DFT results

orthorhombic ordered Hf₀.₅Ti₀.₅Si (Pmc2₁), +1% biaxial strain in the (001) plane / PBE / average DOS within approximately ±0.2 eV of the Fermi level 0.279 states/eV per atom / total energy per atom referenced to zero strain 2.588 meV atom⁻¹ / average in-plane normal stress (+ tensile, − compressive) 2.589 GPa